A self-trapped hole (STH) in Cd₂GeSiAs₄ (I4̄, tetragonal) was studied in r2SCAN+rVV10 (remark: no self-trapped carrier was found), where its polaron stabilization energy equals 0.00 eV.

A self-trapped electron polaron in SrAu₂S₂ (I4₁/amd, tetragonal) was studied in r2SCAN+rVV10 (remark: no self-trapped carrier was found), where its polaron stabilization energy equals 0.00 eV.

Within DFT (r2SCAN), a self-trapped hole in Cu3PS4 (Pmn21) (remark: no self-trapped carrier was found) is found to have a polaron stabilization energy of 0.00 eV.

A self-trapped hole in La3Cu3Sb4 (I-43d) was studied in DFT (r2SCAN) (remark: no self-trapped carrier was found), where its polaron stabilization energy equals 0.00 eV.

Within DFT (r2SCAN), a self-trapped hole (STH) in Ga₂AlN₃ (Imm2, orthorhombic) (remark: no self-trapped carrier was found) is found to have a polaron stabilization energy of 0.00 eV.

A self-trapped electron polaron in FeSi₄P₄ (P1, triclinic) was studied in DFT (r2SCAN) (remark: no self-trapped carrier was found), where its polaron stabilization energy equals 0.00 eV.

A self-trapped hole (STH) in MgCdTe₂ (Pmn2₁, orthorhombic) was studied in r2SCAN+rVV10 (remark: no self-trapped carrier was found), where its polaron stabilization energy equals 0.00 eV.

Within DFT (r2SCAN), a self-trapped electron polaron in cubic silver(I) oxide (Pn3̄m, cubic) (remark: no self-trapped carrier was found) is found to have a polaron stabilization energy of 0.00 eV.

A self-trapped hole (STH) in MgCd₄S₅ (I4̄, tetragonal) was studied in r2SCAN+rVV10 (remark: no self-trapped carrier was found), where its polaron stabilization energy equals 0.00 eV.

Within DFT (r2SCAN), a self-trapped electron in BaBiSbO6 (P-31c) is found to have a polaron stabilization energy of 0.37 eV, an energy level below the conduction band minimum of 1.44 eV and a lattice deformation energy of 1.07 eV.

Within r2SCAN+rVV10, a self-trapped electron polaron in CdSnAsP (I2₁2₁2₁, orthorhombic) (remark: no self-trapped carrier was found) is found to have a polaron stabilization energy of 0.00 eV.

Within DFT (r2SCAN), a self-trapped hole (STH) in BiRhSe (P2₁3, cubic) (remark: no self-trapped carrier was found) is found to have a polaron stabilization energy of 0.00 eV.

Within r2SCAN+rVV10, a self-trapped hole in Ba3Sb2O (Pbam) (remark: no self-trapped carrier was found) is found to have a polaron stabilization energy of 0.00 eV.

A self-trapped hole (STH) in C₂H₄CdN₈O₂ (P1̄, triclinic) was studied in r2SCAN+rVV10, where its polaron stabilization energy equals 0.39 eV, its height of the level above the top of the valence band equals 1.06 eV and its lattice deformation energy equals 0.67 eV.

Within DFT (r2SCAN), a self-trapped hole (STH) in Zn₄B₆O₁₃ (I4̄3m, cubic) is found to have a polaron stabilization energy of 0.63 eV, a height of the level above the top of the valence band of 1.78 eV, a lattice deformation energy of 1.15 eV and a barrier height for site-to-site hopping of 0.14 eV.

A self-trapped hole (STH) in SrBiO₂Br (Cmcm, orthorhombic) was studied in DFT (r2SCAN), where its polaron stabilization energy equals 0.29 eV, its height of the level above the top of the valence band equals 0.83 eV and its lattice deformation energy equals 0.54 eV.